PBE run on Sn2Ge2STe3 (Cm, No. 8), (010) in-plane biaxial strain of +2%, no out-of-plane cell relaxation finished: E_strain = 4.766 meV atom⁻¹, average in-plane normal stress (+ tensile, − compressive) = 1.331 GPa
PET-OMat-S (machine-learned potential) run on Heusler FeCo2In (Fm-3m), +2% uniaxial strain along [111], other dimensions held finished: E_strain = 4.220 meV atom⁻¹, uniaxial stress (tension positive) = 4.895 GPa
PET-OMAD-S (machine-learned potential) run on HfWO5 (Pm, No. 6), uniaxial [001] strain of +1.2% finished: E_strain = 0.430 meV atom⁻¹, uniaxial stress (tension positive) = 0.868 GPa
MACE-MPA-0+D3(BJ) (machine-learned potential) run on CaZn3O4 (Amm2, No. 38), under biaxial strain of -2% in the (010) plane finished: E_strain = 6.051 meV atom⁻¹, average in-plane normal stress (+ tensile, − compressive) = -3.507 GPa
PET-OMAD-S (machine-learned potential) run on GeSe, sheet, +3.2% biaxial strain in its plane finished: E_strain = 14.56 meV atom⁻¹, average in-plane stress σ_2D (+ tensile, − compressive) = 1.637 N/m
Tersoff (force field) run on wurtzite Si0.5Ge0.5, under biaxial strain of -2.4% in the (0001) plane finished: E_strain = 15.70 meV atom⁻¹, average in-plane normal stress (+ tensile, − compressive) = -5.123 GPa
PET-MAD-S 1.6 (machine-learned potential) run on InGaAlN3 (Cm, No. 8), uniaxial [100] strain of +2.4% finished: E_strain = 5.388 meV atom⁻¹, uniaxial stress (tension positive) = 5.909 GPa
PET-OMat-S (machine-learned potential) run on ordered In0.75Ga0.25 (Cmmm, No. 65), under biaxial strain of -3% in the (100) plane finished: E_strain = 5.048 meV atom⁻¹, average in-plane normal stress (+ tensile, − compressive) = -0.979 GPa
PBE+D4+U run on zinc oxide, ultrathin sheet, under an in-plane biaxial strain of +0.75% finished: E_strain = 2.138 meV atom⁻¹, average in-plane stress σ_2D (+ tensile, − compressive) = 1.258 N/m
PET-OMAD-S+D3(BJ) (machine-learned potential) run on HfTiBr5Cl3 (P1, No. 1), (001) in-plane biaxial strain of +3%, no out-of-plane cell relaxation finished: E_strain = 5.400 meV atom⁻¹, average in-plane normal stress (+ tensile, − compressive) = 0.959 GPa
EAM (force field) run on B11 ZrAg (P4/nmm), -1.5% biaxial strain in the (100) plane, other dimensions held finished: E_strain = 6.591 meV atom⁻¹, average in-plane normal stress (+ tensile, − compressive) = -3.564 GPa
r²SCAN+D3(BJ) run on HfZr2S3Se3 (P3m1, No. 156), uniaxial [11-20] strain of -4.5% finished: E_strain = 21.29 meV atom⁻¹, uniaxial stress (tension positive) = -6.479 GPa
PBEsol run on magnesium germanium nitride (R3m, No. 160), under biaxial strain of -0.75% in the (0001) plane finished: E_strain = 1.520 meV atom⁻¹, average in-plane normal stress (+ tensile, − compressive) = -2.571 GPa
PBEsol run on silica (P1, No. 1), under biaxial strain of +1% in the (001) plane finished: E_strain = 0.768 meV atom⁻¹, average in-plane normal stress (+ tensile, − compressive) = 0.857 GPa
PBE+D3(BJ) run on BiSbSe3 (R3m, No. 160), under biaxial strain of +1% in the (0001) plane finished: E_strain = 1.441 meV atom⁻¹, average in-plane normal stress (+ tensile, − compressive) = 0.843 GPa
MACE-MPA-0 (machine-learned potential) run on IrCoCu2Al4 (Cmm2), +2.25% uniaxial strain along [010] finished: E_strain = 5.192 meV atom⁻¹, uniaxial stress (tension positive) = 5.735 GPa
LDA run on wurtzite InSb (P63mc), +0.75% shear strain between [1-100] and [11-20] finished: E_strain = 0.092 meV atom⁻¹, shearing stress = 0.138 GPa
PET-OMAD-S (machine-learned potential) run on fluorite-type nickel disilicide, -3% [001] uniaxial strain, lateral dimensions fixed finished: E_strain = 8.530 meV atom⁻¹, uniaxial stress (tension positive) = -7.170 GPa
PBEsol run on ordered In0.4Ga0.6As (R3m, No. 160), under biaxial strain of +2% in the (0001) plane finished: E_strain = 7.577 meV atom⁻¹, average in-plane normal stress (+ tensile, − compressive) = 2.435 GPa
r²SCAN+D3(BJ) run on zinc-blende GaN (F-43m), -1.5% uniaxial strain along [111] finished: E_strain = 3.199 meV atom⁻¹, uniaxial stress (tension positive) = -5.753 GPa
PBEsol run on Cd2ZnS2Se (Imm2), -3.6% uniaxial strain along [010], other dimensions held finished: E_strain = 10.51 meV atom⁻¹, uniaxial stress (tension positive) = -3.688 GPa
PBE run on Pt3In3Sn2 (Pmm2, No. 25), under biaxial strain of -0.5% in the (100) plane (remark: doubtful: the k-mesh, or the interpolation on it, may be too coarse) finished: E_strain = 0.494 meV atom⁻¹, average in-plane normal stress (+ tensile, − compressive) = -0.389 GPa
PBEsol run on aluminum arsenide, (001) in-plane biaxial strain of +2.25%, no out-of-plane cell relaxation finished: E_strain = 11.03 meV atom⁻¹, average in-plane normal stress (+ tensile, − compressive) = 3.324 GPa
SevenNet-0+D3(BJ) (machine-learned potential) run on ZrGeSi2O8 (I-4, No. 82), under biaxial strain of -0.75% in the (001) plane finished: E_strain = 1.333 meV atom⁻¹, average in-plane normal stress (+ tensile, − compressive) = -3.071 GPa
LAK run on ordered Hf0.5Ti0.5N (P4/mmm, No. 123), under biaxial strain of +1% in the (001) plane (remark: doubtful) finished: E_strain = 4.548 meV atom⁻¹
SevenNet-0 (machine-learned potential) run on ordered W0.125Mo0.875N (Cm, No. 8), under biaxial strain of -3% in the (010) plane finished: E_strain = 26.91 meV atom⁻¹, average in-plane normal stress (+ tensile, − compressive) = -13.63 GPa
PET-MAD-S 1.6 (machine-learned potential) run on YInF6 (P4/mmm, No. 123), under biaxial strain of +0.75% in the (110) plane finished: E_strain = 0.901 meV atom⁻¹, average in-plane normal stress (+ tensile, − compressive) = 0.998 GPa
PW91 run on CsRbCd2F6 (Fm-3m, No. 225), uniaxial [111] strain of -2% finished: E_strain = 1.346 meV atom⁻¹, uniaxial stress (tension positive) = -1.150 GPa
PBE run on In3ScO6 (R3, No. 146), under biaxial strain of -1% in the (0001) plane finished: E_strain = 2.619 meV atom⁻¹, average in-plane normal stress (+ tensile, − compressive) = -3.047 GPa
rigid-ion Morse (force field) run on rhombohedral barium titanate, under biaxial strain of +2% in the (0001) plane (remark: doubtful) finished: E_strain = 11.45 meV atom⁻¹, average in-plane normal stress (+ tensile, − compressive) = 6.908 GPa
PET-OMat-S (machine-learned potential) run on ordered TiSi0.75Ge0.25 (P2/m, No. 10), under biaxial strain of +1.2% in the (001) plane finished: E_strain = 2.030 meV atom⁻¹, average in-plane normal stress (+ tensile, − compressive) = 1.726 GPa
PBE run on In6Se7 (P21/m, No. 11), +2% [100] uniaxial strain, lateral dimensions fixed finished: E_strain = 1.889 meV atom⁻¹, uniaxial stress (tension positive) = 1.165 GPa